the reactant complex of the gas-phase oxidative addition RhCl(CO) + HI → RhHClI(CO), triplet / PW6B95-D3(BJ)//ωB97X-D3(BJ) (remark: not checked against measurements) / enthalpy at 298 K relative to the separated reactants -47.7 kJ/mol
product complex of the gas-phase ligand exchange HfCl4 + Al(N(CH3)2)3 → Hf(N(CH3)2)Cl3 + Al(N(CH3)2)2Cl, singlet / PBE0-D3(BJ)//ωB97X-D3(BJ) (remark: not checked against measurements) / enthalpy at 298 K relative to the separated reactants -194.0 kJ/mol
gas-phase adduct of RuCl4 with SiH3N(CH3)2 preceding ligand exchange to Ru(N(CH3)2)Cl3 and SiH3Cl, singlet / ωB97M-V//ωB97X-D3(BJ) (remark: not checked against measurements; a ground state's spin is unsure) / enthalpy at 298 K relative to the separated reactants -84.4 kJ/mol
the product complex of the gas-phase ligand exchange Ru(Me-amd)2(CO)2 + SiH2Cl2 → Ru(Me-amd)Cl(CO)2 + SiH2ClN(C(CH3)(NCH3))(CH3), singlet; Me-amd: N,N'-dimethylacetamidinate / r2SCAN-D4//ωB97X-D3(BJ) (remark: not checked against measurements) / enthalpy at 298 K relative to the separated reactants -39.8 kJ/mol
the product complex of the gas-phase ligand exchange Ga(C2H5)3 + AlH3 → GaH(C2H5)2 + AlH2(C2H5), singlet / PBE0-D3(BJ)//ωB97X-D3(BJ) (remark: not checked against measurements) / enthalpy at 298 K relative to the separated reactants -143.4 kJ/mol
encounter complex in the gas-phase silyl-transfer reaction between MoCl4 and SiHCl3 yielding Mo(SiCl3)Cl3 and HCl, triplet / PBE0-D3(BJ)//ωB97X-D3(BJ) (remark: not checked against measurements) / enthalpy at 298 K relative to the separated reactants -12.2 kJ/mol
product complex of the gas-phase ligand exchange MoOF4 + SiH3N(CH3)2 → MoO(N(CH3)2)F3 + SiH3F, singlet / PW6B95-D3(BJ)//ωB97X-D3(BJ) (remark: not checked against measurements) / enthalpy at 298 K relative to the separated reactants -111.1 kJ/mol
pre-reaction complex of the gas-phase protolysis MoO2Br2 + HCOOH → MoO2(HCOO)Br + HBr, singlet / PBE0-D3(BJ)//ωB97X-D3(BJ) (remark: not checked against measurements) / enthalpy at 298 K relative to the separated reactants -43.7 kJ/mol
product complex of the gas-phase protolysis Rh(acac)3 + HCl → Rh(acac)2Cl + Hacac, singlet; Hacac: acetylacetone (enol), acac: acetylacetonate / PW6B95-D3(BJ)//ωB97X-D3(BJ) (remark: not checked against measurements) / enthalpy at 298 K relative to the separated reactants -30.7 kJ/mol
reactant complex of the gas-phase protolysis Co(acac)2 + N2H4 → Co(NH2NH)(acac) + Hacac, quartet; Hacac: acetylacetone (enol), acac: acetylacetonate / r2SCAN-D4//ωB97X-D3(BJ) (remark: not checked against measurements) / enthalpy at 298 K relative to the separated reactants -42.7 kJ/mol
an intermediate of the gas-phase ligand exchange MoOCl4 + AlH(CH3)2 → MoH(O)Cl3 + Al(CH3)2Cl, singlet, with both the old and the new bonds / PW6B95-D3(BJ)//ωB97X-D3(BJ) (ωB97X-V for some structures) (remark: not checked against measurements) / enthalpy at 298 K relative to the separated reactants -111.5 kJ/mol
an intermediate of the gas-phase ligand exchange Rh(CH2CHCH2)(CO)2 + BH3 → RhH(CO)2 + BH2CH2CHCH2, singlet, with both the old and the new bonds / r2SCAN-D4//ωB97X-D3(BJ) (remark: not checked against measurements) / enthalpy at 298 K relative to the separated reactants -88.8 kJ/mol
encounter complex of PtCl2(CO)2 and SiF2 preceding the gas-phase insertion that yields Pt(SiClF2)Cl(CO)2, singlet / PW6B95-D3(BJ)//ωB97X-D3(BJ) (remark: not checked against measurements) / enthalpy at 298 K relative to the separated reactants -30.6 kJ/mol
the product complex of the gas-phase abstraction MoF5 + CH3 → MoF4 + CH3F, triplet / ωB97M-V//ωB97X-D3(BJ) (remark: not checked against measurements) / enthalpy at 298 K relative to the separated reactants -142.3 kJ/mol
the product complex of the gas-phase ligand exchange InF3 + SiH2Cl2 → InClF2 + SiH2ClF, singlet / PW6B95-D3(BJ)//ωB97X-D3(BJ) (remark: not checked against measurements) / enthalpy at 298 K relative to the separated reactants -170.4 kJ/mol
the reactant complex of the gas-phase abstraction InCl3 + SiCl3 → InCl2 + SiCl4, doublet / r2SCAN-D4//ωB97X-D3(BJ) (remark: not checked against measurements) / enthalpy at 298 K relative to the separated reactants -34.0 kJ/mol
reactant complex of the gas-phase reaction Al(CH3CH(CH3)O)(CH3)2 + Si(O)(OSiH3)2 → Al(OSi(OSiH3)2(OCH(CH3)2))(CH3)2, singlet; second reactant: a molecular model of a silanone, which is an Si=O; surface modeled: silica / ωB97M-V//ωB97X-D3(BJ) (remark: not checked against measurements) / enthalpy at 298 K relative to the separated reactants -237.4 kJ/mol
the reactant complex of the gas-phase oxidative addition RhCl(PF3)2 + SiH2Cl2 → RhH(SiHCl2)Cl(PF3)2, singlet / PW6B95-D3(BJ)//ωB97X-D3(BJ) (remark: not checked against measurements) / enthalpy at 298 K relative to the separated reactants -71.6 kJ/mol
the product complex of the gas-phase ligand exchange TiBr4 + Al(C2H5)3 → Ti(C2H5)Br3 + Al(C2H5)2Br, singlet / PBE0-D3(BJ)//ωB97X-D3(BJ) (remark: not checked against measurements) / enthalpy at 298 K relative to the separated reactants -94.3 kJ/mol
intermediate of the gas-phase silylation Rh(acac)(cod) + Si2H6 → Rh(SiH3)(cod) + SiH3OC(CH3)(CHC(CH3)(O)), singlet, whose only reacting bonds are the old Rh-O and the new Rh-Si; acac: acetylacetonate, cod: 1,5-cyclooctadiene / ωB97M-V//ωB97X-D3(BJ) (remark: not checked against measurements) / enthalpy at 298 K relative to the separated reactants -43.4 kJ/mol
pre-reactive complex for gas-phase ligand exchange between WOF4 and AlH(CH3)2 to form WH(O)F3 and Al(CH3)2F, singlet / PBE0-D3(BJ)//ωB97X-D3(BJ) (remark: not checked against measurements) / enthalpy at 298 K relative to the separated reactants -102.1 kJ/mol
reactant complex of the gas-phase reaction MoCp2 + Si(NH2)4 → MoH(NHSi(NH2)3)Cp2, triplet; second reactant: a molecular model of an amino group; surface modeled: silicon nitride / ωB97M-V//ωB97X-D3(BJ) (remark: not checked against measurements) / enthalpy at 298 K relative to the separated reactants -22.3 kJ/mol
reactant complex of the gas-phase abstraction WH2Cp2 + Cl → WHCp2 + HCl, doublet / PW6B95-D3(BJ)//ωB97X-D3(BJ) (remark: not checked against measurements; strong spin-orbit coupling is left out) / enthalpy at 298 K relative to the separated reactants -162.9 kJ/mol
reactant complex of the gas-phase reaction Hf(N(CH3)2)3Cp + cyclo[NHSiH2NHSiH2] → Hf(cyclo[NSiH2NHSiH2])(N(CH3)2)2Cp + HN(CH3)2, singlet; second reactant: a molecular model of a silazane ring of two Si; surface modeled: silicon nitride / ωB97M-V//ωB97X-D3(BJ) (remark: not checked against measurements; a structure keeps a stray imaginary mode) / enthalpy at 298 K relative to the separated reactants -52.3 kJ/mol